Calculated properties

* La3Zn9Al2 [Immm]: r²SCAN+rVV10 atomic volume 19 Å3/atom
* NaTlS3 [Cmc21]: r²SCAN+rVV10 atomic volume 24 Å3/atom
* BaTiTeO6 [P-31c]: r2SCAN atomic volume 15 Å3/atom
* Cd4SeS3 [Pmn21]: r²SCAN+rVV10 atomic volume 26 Å3/atom